First-principles data

* CH adsorbed on Ir(111): RPBE//rev-vdW-DF2 (remark: the same calculation in rev-vdW-DF2 missed its lab check) formation energy relative to CH4(g) and H2(g) 0.82 eV
* the reaction SiH2N(CH3)2* → N(CH3)2* + SiH2* on Mo(111): RPBE//rev-vdW-DF2 intrinsic activation energy of the surface step, from the adsorbed reactant 0.49 eV
* amorphous mixed oxide of indium, gallium and zinc in the atomic proportions 2:1:2, In atom (neighbours O at 2.02, 2.06, 2.07 and 2.21 Å; nearest metal Zn at 3.22 Å; 4.46 Å from the defect) at an O vacancy (charge +1; the missing O was bonded to 1 In and 3 Zn; nearest metals In at 2.2 Å, Zn at 2.2 Å, Zn at 2.3 Å, Zn at 2.5 Å and Zn at 3.7 Å): r²SCAN (remark: a learned potential made the glass; it may ionize in a larger cell; this form is never the stable one in HSE06) s-orbital spin population in the atom's PAW sphere 0.003 electrons, p-orbital spin population in the atom's PAW sphere 0.001 electrons, d-orbital spin population in the atom's PAW sphere 0.001 electrons
* Si dangling bond backed by three C near the nitrided SiO2/4H-SiC interface on the polar faces, 0.7 Å into the 4H-SiC from interface 1, the Si face, (0001), of 4H-SiC against nitrided SiO2, total charge 0, reaction: Si-H + H2O → Si-OH + H2: r²SCAN + harmonic transition-state theory (remark: one path at one site in one model; only H's modes are counted, with one too many at the saddle; no tunnelling; not checked against measurements) factor by which the forward reaction is faster with hydrogen than with deuterium at 125 °C 1.3, factor by which the forward reaction is faster with hydrogen than with deuterium at 400 °C 1.2, H/D KIE for the reverse step at 125 °C 0.4, H/D KIE for the reverse step at 400 °C 0.8
* HI/Rh(111), clean surface, molecular adsorbate, areal density 1.01 nm⁻²: rev-vdW-DF2 (remark: at best metastable, as a reacted form is lower in r2SCAN+rVV10) minimum I-Rh distance between adsorbate I and surface Rh 2.65 angstrom
* oxygen interstitial (O_i) in amorphous In-Ga oxide with In:Ga = 1:1, average over sites, Fermi energy at the conduction band bottom, with respect to ½O2: DD-PBE0 (remark: a learned potential made the glass; not checked against measurements, and a related check on crystals missed) defect formation energy, q = 0 1.10 eV, defect formation energy, q = -2 -1.55 eV
* corundum (aluminum(III) oxide), iron interstitial defect, charge +3, spin 1/2, about Ci symmetry, nucleus: Al with 6 O at 1.80 to 1.97 Å and 1 Fe at 2.27 Å, 2.27 Å from the atom with the most spin, mean of 2 alike: HSE (remark: the isotropic part lacks core polarization) ²⁷Al principal hyperfine constant Aii (smallest in magnitude) -0.25 MHz, intermediate-magnitude principal value of the ²⁷Al hyperfine tensor -4.44 MHz, principal ²⁷Al hyperfine coupling of largest magnitude -4.53 MHz
* gaseous Sn(dmae)2, dmae: 2-dimethylaminoethoxo: PBE0-D3(BJ) permanent dipole moment 0.01 D, ε_HOMO -5.58 eV, calculated HOMO–LUMO gap 5.37 eV, zero-point vibrational energy 759.7 kJ mol⁻¹, standard molar entropy at 298 K 524 J/(mol K), harmonic wavenumber of the most intense infrared absorption 2993 1/cm
* gallium mononitride [P63mc], ordered alloy formed by replacing 1 out of every 6 Ga atoms with In, B4 parent lattice, cell formula Ga5InN6, cell symmetry P31m, total charge 0, tensile axis [0001], uniaxial stress conditions: r²SCAN (remark: on a k-mesh that may miss the band edges) calculated band gap at 12.5% tensile strain (highest occupied to lowest unoccupied level, zero if the solute adds carriers) 0.63 eV, calculated band gap at 13.8% tensile strain (highest occupied to lowest unoccupied level, zero if the solute adds carriers) 0.58 eV, calculated band gap at 15% tensile strain (highest occupied to lowest unoccupied level, zero if the solute adds carriers) 0.63 eV
* La substituting for Hf at the 180° domain wall on (100) in ferroelectric orthorhombic (Pca2_1) Hf0.5Zr0.5O2, with the tetragonal pattern reversed and the polar layers in register, cations ordered in planes that alternate along c, charge -1, defect at (0, 0, 0) of the non-polar parent's cell, one defect per 51 Å² of wall, wall moving with oxygen crossing the cation plane: LDA on r²SCAN+rVV10 geometries (remark: not checked against measurements; the wall slides freely from some places; uncorrected for its images' field, which can attract the wall) largest overall uphill energy for the domain wall to get past the defect, easier of the two directions 0.504 eV, overall energy barrier for the domain wall to pass the defect, harder direction 0.560 eV
* gaseous AsCl2(SMe), name: dichloro(methanethiolato)arsine: binary-encounter-Bethe (BEB) theory on Hartree-Fock orbitals with an ωB97M-V threshold (remark: not checked against measurements) total EI cross section (10 eV) 0.0803 Å², total EI cross section (12 eV) 0.672 Å², total EI cross section (15 eV) 2.51 Å², total EI cross section (20 eV) 6.36 Å², total EI cross section (30 eV) 11.5 Å², total EI cross section (50 eV) 15.4 Å²
* θ-TaN(0001) with a full layer of NH in the next N sites and adsorbed HBr, molecular adsorbate, areal density 1.12 nm⁻²: rev-vdW-DF2 (remark: not checked against measurements; an idealized termination; at best metastable, as a reacted form is lower in r2SCAN+rVV10) Ead (negative values indicate attraction to the surface) -0.35 eV